DFT results

[r²SCAN] platinum dialuminide (PtAl2) [Fm-3m], C1 fluorite lattice, fully relaxed shear along [100] on the (001) plane (remark: past the first instability in r2SCAN): ρv² of the slowest elastic wave under 8.8% shear strain = 11.0 GPa
[HISS] missing O atom with 2 H atoms added, near the boundary of amorphous Al2O3 on amorphous SiO2, at a depth of 5.2 Å in amorphous Al2O3 from interface 1 (remark: one site in one model; a metastable level in HSE06; the glass itself may hold the carrier; the passivant doesn't stay bonded at the defect; includes a wider rearrangement of the stack; an unsure charge correction; the same calculation in HSE06 missed its lab check): +3/+2 CTL referenced to the VBM of amorphous Al2O3 = 0.93 eV